Relaxed structures from a DFT study of H at the Σ9 (114)[1-10] symmetric tilt grain boundary in fcc Ir

They can include metastable forms and reference structures, such as a clean host or a free molecule. Learned potentials proposed many of the starting structures, and made any amorphous part.

A bicrystal and its third vector (HIr200), relaxed in r2SCAN:
201
Lattice="10.8752 0 0 5.4376 11.5349 0.0056 0 0.0114 23.2971" pbc="T T T"
Ir 4.758 9.444 0.512
Ir 7.477 9.443 0.512
Ir 12.914 9.443 0.512
Ir 10.196 9.451 0.511
Ir 3.399 4.565 0.559
Ir 6.118 4.565 0.559
Ir 8.836 4.564 0.559
Ir 11.556 4.564 0.559
Ir 0.681 0.218 0.772
Ir 3.399 0.219 0.77
Ir 6.118 0.219 0.77
Ir 8.836 0.218 0.772
Ir 6.118 7.224 1.707
Ir 8.837 7.224 1.706
Ir 11.554 7.224 1.706
Ir 14.274 7.224 1.707
Ir 2.039 2.494 1.792
Ir 4.758 2.497 1.795
Ir 7.477 2.495 1.792
Ir 10.196 2.495 1.792
Ir 6.118 9.689 2.721
Ir 8.837 9.688 2.722
Ir 11.555 9.688 2.722
Ir 14.274 9.689 2.721
Ir 4.758 5.18 2.879
Ir 7.477 5.179 2.879
Ir 10.196 5.178 2.879
Ir 12.915 5.179 2.879
Ir 0.68 0.714 3.384
Ir 3.4 0.713 3.383
Ir 6.117 0.713 3.383
Ir 8.836 0.713 3.383
Ir 4.758 7.766 3.961
Ir 7.477 7.764 3.962
Ir 10.196 7.763 3.962
Ir 12.915 7.764 3.962
Ir 3.399 3.265 4.185
Ir 6.118 3.265 4.185
Ir 8.836 3.265 4.185
Ir 11.555 3.265 4.185
Ir 7.481 10.375 4.883
Ir 10.196 10.376 4.89
Ir 12.911 10.375 4.883
Ir 15.634 10.378 4.887
Ir 3.399 5.837 5.202
Ir 6.117 5.837 5.202
Ir 8.836 5.837 5.201
Ir 11.556 5.837 5.201
Ir 2.04 1.363 5.624
Ir 4.758 1.365 5.621
Ir 7.477 1.363 5.624
Ir 10.196 1.366 5.622
Ir 6.118 8.442 6.21
Ir 8.837 8.441 6.211
Ir 11.555 8.441 6.211
Ir 14.274 8.442 6.21
Ir 2.04 3.891 6.465
Ir 4.758 3.89 6.464
Ir 7.476 3.891 6.464
Ir 10.196 3.894 6.464
Ir 6.122 10.972 7.127
Ir 8.836 10.969 7.137
Ir 11.555 10.969 7.137
Ir 14.27 10.972 7.127
Ir 4.758 6.516 7.486
Ir 7.477 6.517 7.487
Ir 10.196 6.52 7.487
Ir 12.915 6.517 7.487
Ir 3.401 1.947 7.91
Ir 6.115 1.947 7.91
Ir 8.83 1.958 7.9
Ir 11.562 1.958 7.901
Ir 4.758 9.042 8.517
Ir 7.477 9.045 8.519
Ir 10.196 9.046 8.52
Ir 12.915 9.045 8.519
Ir 3.4 4.58 8.641
Ir 6.117 4.58 8.641
Ir 8.836 4.586 8.64
Ir 11.556 4.586 8.64
Ir 10.196 0.05 9.412
Ir 2.041 0.089 9.452
Ir 4.758 0.091 9.45
Ir 7.476 0.089 9.452
Ir 3.399 7.125 9.826
Ir 6.118 7.125 9.826
Ir 8.837 7.129 9.829
Ir 11.555 7.129 9.829
Ir 2.043 2.738 10.022
Ir 4.758 2.736 10.026
Ir 7.474 2.738 10.022
Ir 10.196 2.749 10.021
Ir 6.126 9.684 10.787
Ir 8.837 9.703 10.779
Ir 11.555 9.703 10.779
Ir 14.266 9.684 10.787
H 10.205 0.929 10.91
Ir 3.402 4.854 11.193
Ir 6.115 4.854 11.193
Ir 8.834 4.855 11.193
Ir 11.558 4.855 11.193
Ir 3.401 2.106 12.167
Ir 6.116 2.106 12.167
Ir 8.818 2.185 12.197
Ir 11.574 2.185 12.197
Ir 4.759 6.997 12.2
Ir 7.476 6.995 12.201
Ir 10.196 6.986 12.203
Ir 12.916 6.995 12.201
Ir 7.479 11.336 12.415
Ir 10.196 11.336 12.411
Ir 12.913 11.336 12.415
Ir 15.633 11.315 12.46
Ir 2.042 4.338 13.363
Ir 4.759 4.334 13.36
Ir 7.475 4.338 13.363
Ir 10.196 4.339 13.365
Ir 6.118 9.055 13.463
Ir 8.837 9.057 13.451
Ir 11.555 9.057 13.451
Ir 14.274 9.055 13.462
Ir 2.043 1.863 14.38
Ir 4.759 1.867 14.379
Ir 7.474 1.863 14.38
Ir 10.196 1.864 14.381
Ir 3.4 6.383 14.528
Ir 6.117 6.383 14.528
Ir 8.835 6.385 14.528
Ir 11.557 6.385 14.529
Ir 7.48 10.847 15.037
Ir 10.196 10.845 15.033
Ir 12.912 10.847 15.038
Ir 15.634 10.847 15.047
Ir 3.4 3.793 15.617
Ir 6.117 3.793 15.617
Ir 8.836 3.793 15.618
Ir 11.556 3.793 15.618
Ir 4.759 8.296 15.844
Ir 7.476 8.296 15.839
Ir 10.196 8.293 15.837
Ir 12.916 8.296 15.839
Ir 0.682 1.183 16.55
Ir 3.402 1.182 16.549
Ir 6.115 1.182 16.549
Ir 8.835 1.183 16.55
Ir 4.758 5.721 16.853
Ir 7.477 5.722 16.853
Ir 10.196 5.722 16.853
Ir 12.915 5.722 16.853
Ir 6.119 10.194 17.279
Ir 8.837 10.193 17.276
Ir 11.555 10.193 17.276
Ir 14.273 10.194 17.279
Ir 2.04 3.119 17.865
Ir 4.759 3.119 17.865
Ir 7.477 3.119 17.866
Ir 10.196 3.118 17.866
Ir 6.118 7.668 18.117
Ir 8.837 7.666 18.115
Ir 11.556 7.666 18.115
Ir 14.274 7.668 18.117
Ir 2.04 0.59 18.797
Ir 4.758 0.59 18.801
Ir 7.477 0.59 18.797
Ir 10.196 0.59 18.796
Ir 3.399 5.043 19.142
Ir 6.118 5.043 19.142
Ir 8.836 5.042 19.141
Ir 11.556 5.042 19.142
Ir 4.758 9.608 19.56
Ir 7.479 9.607 19.561
Ir 10.196 9.607 19.559
Ir 12.913 9.607 19.561
Ir 3.399 2.518 20.175
Ir 6.118 2.518 20.175
Ir 8.837 2.517 20.174
Ir 11.556 2.517 20.174
Ir 4.758 6.98 20.292
Ir 7.478 6.979 20.291
Ir 10.196 6.98 20.292
Ir 12.915 6.979 20.292
Ir 6.118 11.467 21.105
Ir 8.837 11.467 21.103
Ir 11.555 11.467 21.103
Ir 14.274 11.467 21.105
Ir 4.758 4.435 21.486
Ir 7.478 4.434 21.485
Ir 10.196 4.433 21.486
Ir 12.915 4.434 21.485
Ir 6.118 8.826 21.675
Ir 8.837 8.825 21.675
Ir 11.555 8.825 21.675
Ir 14.274 8.826 21.675
Ir 2.039 1.859 22.426
Ir 4.758 1.861 22.427
Ir 7.478 1.859 22.426
Ir 10.196 1.858 22.426
Ir 4.758 6.717 22.841
Ir 7.477 6.716 22.841
Ir 10.196 6.716 22.841
Ir 12.915 6.716 22.841
